| crystal | space group | system | functional | result | measured |
|---|---|---|---|---|---|
| cubic gallium mononitride | - | - | DFT-HSE06 | theoretical minimum direct band gap 3.05 eV | band gap 3.23 eV (β, 300 K, direct) |
| MgSb4Se7 | P-3m1 | temperature: 900, bands: hse06, carriers: holes, doping: 19 | r²SCAN's bands fitted to HSE06's (with spin-orbit coupling) | HSE06+SOC band gap of the bands used 0.37 eV | - |
| monoclinic InZnAgSe₃ | #8 | - | r²SCAN+rVV10 | cell volume per atom 25.8 Å³ per atom | - |
| orthorhombic Li₂CoC₂O₆ | #43 | - | r²SCAN+U | cell volume per atom 10.8 Å³ per atom | - |
| HfZr2C3 | P-3m1 | - | the Boltzmann equation for a metal (on r²SCAN's electron-phonon coupling, with PBEsol's spin-orbit correction) | r2SCAN electron mean free path at 300 K, including any spin-orbit correction 24.4 nm; resistivity due to phonon scattering at 300 K, calculated with the r2SCAN functional and any correction for spin-orbit interaction 16.18 uOhm cm; ρ(300 K) for 8 nm × 8 nm wire (r2SCAN, SOC-corrected where applicable) 60.3 uOhm cm; Drude momentum relaxation time of electrons at 300 K in r2SCAN, with any spin-orbit coupling correction included 28.9 fs; ρ_max/ρ_min over directions (r2SCAN, SOC-corrected where applicable) 1.00; electrical resistivity due to phonon scattering at 300 K in the direction of highest conductivity (r²SCAN plus any spin-orbit coupling correction) 16.16 uOhm cm | - |
| monoclinic Pr₃SbO₃ | #12 | - | r²SCAN+rVV10 | G 39 GPa; E 103 GPa | - |
| orthorhombic Ti₅As₃(010) slab | #62 | - | DFT-r2SCAN | surface energy per unit area 1.26 J m⁻² | - |
| monoclinic In₂ZnCu₂S₅ | #8 | - | DFT-HSE06 | theoretical minimum direct band gap 1.19 eV; mass density 4.55 g/cc; ΔE vs. competing phases 12 meV atom⁻¹ | - |
| rhombohedral Sc₈C₃N | #166 | - | DFT-r2SCAN | G 61 GPa; E 151 GPa | - |
| Li2MgIn | Fm-3m | - | DFT-r2SCAN | cell volume per atom 18.6 Å³ per atom | - |
| tetragonal Ga₂CuAsSe₂ | #119 | - | Boltzmann equation in r²SCAN+rVV10 | max-to-min anisotropy ratio of the phonon thermal conductivity at 300 K from r²SCAN BTE calculations 1.45; minimum over directions of the lattice thermal conductivity κ_l at 300 K from r2SCAN Boltzmann transport 8.12 W/mK; mean fractional phonon linewidth ⟨Γ/ω⟩ at T = 300 K from vdW-corrected r²SCAN 1.5 %; orientation-averaged phonon thermal conductivity at 300 K from r²SCAN Boltzmann transport calculations 10.55 W/mK | - |
| cubic Os₆Pa₂B | #225 | - | DFT-r2SCAN | net magnetic moment μ 0.00 Bohr magnetons per atom | - |